Simulation summary

[PBE+D3(BJ)] Sn2S3Se (space group Cm), Cm order with 33% unlike pairs: E_rel (reference: Cm ordering, 38% unlike pairs) = -0.731 meV/atom